Task: estimate the r2SCAN meta-GGA result for CaMg2NiGe3 [C2/m].
Answer: formation energy -0.40 eV per atom

Task: estimate the r²SCAN+rVV10 result for Ba2Si5N8 [Pmn2_1].
Answer: volume 12.5 Å³ per atom

Q: What does r2SCAN meta-GGA give for Gd3Si2O8Br [Ima2]?
A: The formation energy is -3.39 eV per atom.

Q: What does r²SCAN+rVV10 give for chalcopyrite copper gallium telluride [I-42d]?
A: The lattice thermal conductivity in its best direction at 300 K by the Boltzmann equation in r2SCAN is 13.21 W/(m K).

Q: What does r2SCAN meta-GGA give for A15 Mo3Al?
A: The density is 8.64 g/cm³, the energy above competing phases is -131 meV/atom, the cohesive energy is 5.37 eV/atom and the states at Fermi level is 0.43 per eV per atom.
In experiments on it, the density is 8.2 g/cm³.

Task: estimate the r2SCAN meta-GGA result for RaSc(BO3)F2 [P-62c].
Answer: theoretical least direct gap 5.80 eV

Q: What does r²SCAN+rVV10 give for a (001)-oriented surface of RbSbBrF3 [P-1]?
A: The surface energy is 0.26 J/m².

Q: What does r2SCAN meta-GGA give for barium tellurate (BaTeO4) [Pbcn]?
A: The density is 5.30 g/cm³, the energy above competing phases is -44 meV/atom and the cohesive energy is 4.56 eV/atom.

Q: What does r2SCAN meta-GGA give for a (211)-oriented surface of YGa6 [P4/nbm] (remark: perhaps lowered by a distortion)?
A: The surface energy is 0.85 J/m².

Task: estimate the r2SCAN meta-GGA result for YWB4 [Pbam].
Answer: density 8.25 g/cm³, energy above competing phases -45 meV/atom and cohesive energy 6.77 eV/atom

Q: What does HSE06 hybrid DFT give for LiMgAlMo3O12 [Pna2_1]?
A: The net magnetic moment is 0.00 μB per atom.

Q: What does r2SCAN meta-GGA give for delta′-dititanium nitride [I4_1/amd]?
A: The density is 4.83 g/cm³, the cohesive energy is 6.16 eV/atom and the states at Fermi level is 0.406 per eV per atom.
In the lab, Ti2N (P42/mnm) shows a density of 4.913 g/cm³ (X-ray density).